{"compound": "interstitial H near the a-HfO2/a-SiO2 interface", "system": "5.5 Å from interface 2 in a-HfO2, bonded to 1 O for q = +2 and to 3 Hf for q = -1", "method": "HSE06 hybrid DFT", "remark": "one site in one model; this method missed its lab check; includes rebonding", "offset ΔQ of the potential energy minima in the configuration coordinate diagram, +1/-1 [amu^½ Å]": 15.1}